{"formula": "Ga₂AlPAs₂(100) slab", "sg": "I4̄m2, No. 119", "case": "7.9 Å slab", "xc": "revPBE+D3", "calculated band gap [eV]": 1.15}
{"formula": "Cd₃ZnTe₄(010) slab", "sg": "Cm, No. 8", "case": "9.0 Å slab", "xc": "DFT (PBEsol)", "calculated band gap [eV]": 1.75}
{"formula": "ZrGe₂(001) slab", "sg": "Cmcm, No. 63", "case": "3.8 Å slab", "xc": "DFT (PBEsol)", "calculated band gap [eV]": 0.00, "experiment": "bulk ZrGe2 (oC12 (ZrSi2), Cmcm): band gap = 0 eV (a metal, no gap)"}
{"formula": "Ba₂SrHf₃O₉", "sg": "Cmmm, No. 65", "xc": "hybrid DFT (HSE06)", "calculated band gap [eV]": 5.17}
{"formula": "Al₂GaP₂As(112̄0) slab", "sg": "P3m1, No. 156", "case": "3.9 Å slab", "xc": "DFT (PBEsol)", "calculated band gap [eV]": 1.92}
{"formula": "BC8 Si(110) slab", "case": "4.7 Å thick hydrogen-passivated film", "xc": "DFT (PBEsol)", "calculated band gap [eV]": 2.02, "experiment": "bulk Si (BC8, Ia-3): band gap = 0.03 eV (direct)"}
{"formula": "Hf₃CrN₄", "sg": "P4/mmm, No. 123", "xc": "hybrid DFT (HSE06)", "calculated band gap [eV]": 0.00}
{"formula": "TiO2", "sg": "P6222", "case": "(10-11) surface, 7.8 Å film", "xc": "HSEsol", "calculated band gap [eV]": 5.01, "experiment": "bulk TiO2 (phase not stated): band gap = 3.2 eV (bulk)"}